Computed values

crystal	space group	system	method	result
orthorhombic Al1 Ba2 Zn1	Imm2	-	MACE-MPA-0 (machine-learned potential)	Hill-averaged shear modulus G_H 10.96 GPa; E_Hill 28.75 GPa; ν (Hill average) 0.311; longitudinal wave speed c_L in a polycrystal 2.941 km/s; S-wave velocity of the polycrystalline material 1.539 km/s; elastic Debye temperature θ_D 159.9 K
V3Ag2	I4/mmm	on the lattice of Ti3Ag2	HISS	mean density of states in a window of roughly ±0.2 eV centred on E_F 0.473 states/eV per atom
Ni2Cu3	Immm	-1% biaxial strain in the (100) plane	MACE-MPA-0 (machine-learned potential)	strain energy per atom 2.096 meV per atom; ⟨σ_∥⟩ (tension positive) -2.955 GPa
tetragonal C1 Cl1 N1	I4mm	at 2 GPa	r2SCAN+D3(BJ)	threshold energy for strong absorption (10 per micrometer) 6.608 eV; R at 589 nm 7.455 %; refractive index at a wavelength of 589 nm 1.751; optical constant k at λ = 589 nm 0.000; refractive index at a wavelength of 193 nm 2.658; optical constant k at λ = 193 nm 0.032
Zr3NbAl2C2	P-3m1	P-3m1 order with 17% unlike pairs	r²SCAN	calculated density 5.569 g/cc; mean nearest-neighbor separation 2.439 angstrom; unit-cell edge length a 3.260 angstrom; lattice parameter c 28.81 angstrom
Pb5Si4C3	Pm	at 1 GPa	r²SCAN	longest C bond length in the first coordination shell 1.802 angstrom; volume strain ε_V -1.834 %
tetragonal Ge2 La1 Ni1 Ru1	I-4m2	-	PBEsol+U	mean density of states in a window of roughly ±0.2 eV centred on E_F 0.574 states/eV per atom
rhombohedral Cu1 F6 La1	R-3m	-	SevenNet-l3i5+D3(BJ) (machine-learned potential)	softest optical mode frequency at q = 0 (negative if unstable) -71.47 1/cm